Computed values

* (0 0 1)-oriented B20 nickel monosilicide surface, 6.7 Å thick layer: PBEsol specific surface energy 1.13 J m⁻²
* ordered AlP0.375As0.625 in Cm, neutral missing aluminum atom (VAl) (site 1 of 8), simulation box of 32 atoms: PBE+D3(BJ) (remark: doubtful: the moment doesn't fit the electron count, so bands are partly filled on this k-mesh) total magnetic moment per cell 1.115 μ_B, max. atomic spin moment ms 0.219 μ_B
* LiCuAl10O16 in P2/m: RPBE (remark: doubtful: it includes the strain energy of another functional's geometry) formation energy -2.57 eV atom⁻¹
* WSSe in P-3m1, sheet, 2 layers: vdW-DF-cx (remark: doubtful) IP 4.48 eV
* (11-20)-oriented ordered Ga0.5Al0.5P surface in R3m, 7.8 Å thick layer: HSE06@PBE electron affinity χ 3.96 eV
* chalcopyrite LiInSe2 in I-42d, (110) surface, 6.3 Å film: revTPSS (remark: doubtful: it includes the strain energy of another functional's geometry) specific surface energy 0.40 J m⁻²
* ZrNiSi2 in Pmn21: revPBE average DOS within approximately ±0.2 eV of the Fermi level 0.282 states/eV per atom
* MoSi4C5 in P3m1, neutral missing carbon atom (VC) (site 4 of 5), 40-atom supercell, referenced to the pure elements: PBE formation energy E_f 2.31 eV
* In4Te2SeS in P3m1, neutral missing tellurium atom (VTe) (site 1 of 2), 32-atom supercell, referenced to the pure elements: LDA (remark: doubtful: it includes the strain energy of another functional's geometry) formation energy E_f 2.03 eV
* Ga2NAs in P-4m2, neutral missing nitrogen atom (VN), simulation box of 32 atoms: PBE+D3 computed energy gap between occupied and unoccupied states 0.000 eV
* cubic perovskite barium stannate, indium-on-tin substitution (InSn), 1/8 substitution: PBEsol a 4.151 angstrom, average of the 6 shortest interatomic distances from the doping site 2.135 angstrom, ΔV_atom/V_atom 1.203 %
* iridium oxide (IrO2) in P42/mnm, silicon-on-iridium substitution (SiIr), 1/8 substitution: r2SCAN average DOS within approximately ±0.4 eV of the Fermi level 0.418 states/eV per atom